Simulation summary

When the reaction O-H* + Mo(C6H6)2 → O-Mo(C6H6)(C6H6·H)* on a-TiO2 (4.1 OH/nm²) (simulation cell cross-section 1.46 nm²) is calculated with optB88-vdW//r2SCAN+rVV10 (remark: r2SCAN+rVV10 missed its lab check on barriers; a lower path may exist; a structure isn't fully relaxed; one patch of a glass that a learned potential made; the path was followed in a higher electronic state), the TS energy relative to separated reactants is 0.02 eV. We ran optB88-vdW//r2SCAN+rVV10 on the reaction MoO2(acac)2 → MoO2(acac)* + acac* (MoO2(acac)2 = bis(acetylacetonato)dioxomolybdenum) on pristine Cu(111) (simulation cell cross-section 1.48 nm²) (remark: not checked against measurements) and found that its energy change from isolated reactants to adsorbed products, surface annealed is -1.01 eV. We ran ωB97M-V//r2SCAN+rVV10 on the reaction [C4H12NSi]* + CoCp(CO)2 → [C4H12NSi]Co(C5H5)(CO)* + CO (CoCp(CO)2 = dicarbonyl(cyclopentadienyl)cobalt) at a full inhibitor layer of bis(dimethylamino)dimethylsilane (bound by SiMe2(NMe2)2 + H* → SiC4H12N* + C2H7N; 2.1 per nm²), less one molecule per cell, on a-SiO2 (4.1 OH/nm²) (simulation cell cross-section 1.45 nm²) (remark: not checked against measurements; one patch of a glass that a learned potential made; the reference layer relaxed to a lower form; the slab has a lower form) and found that its reaction energy before product desorption, relative to the separated reactants is 0.61 eV and its ΔE, separated reactants → separated products is 0.72 eV. We ran optB88-vdW//r2SCAN+rVV10 on (benzene)(1,3-cyclohexadiene)ruthenium adsorbed on clean TiSi2(001) with the C54 structure (simulation cell cross-section 1.57 nm²) (remark: not checked against measurements; the adsorbed molecule has a nearly broken bond; the slab has a lower form) and found that its energy change on adsorption of the intact molecule (negative if bound) is -3.09 eV.